Simulation summary

| Compound | System | Method | Remark | Initial-state O 1s binding-energy shift (relative to its element's mean in the defect-free film) [eV] | Initial-state O 1s binding-energy shift (relative to the same atom without the defect) [eV] |
|---|---|---|---|---|---|
| amorphous InGaZnO4 of low density (4.75 g/cm³) | O atom (of a hydroxyl; neighbours Zn at 2.07 Å (which has 5 O), In at 2.09 Å (4 O); H at 0.968 Å; 0.97 Å from the defect) at an O vacancy holding two H (charge +2; as one H on metal and a hydroxyl; the missing O was bonded to 2 In, 1 Ga and 1 Zn; nearest metals Zn at 2.0 Å, Ga at 2.1 Å, In at 2.6 Å, In at 2.7 Å and Ga at 3.3 Å) | r²SCAN | not checked against measurements; a learned potential made the glass; without the cell's charged background, about 0.2 eV higher per unit of positive charge; with the core hole its sign may differ | 1.00 | 1.58 |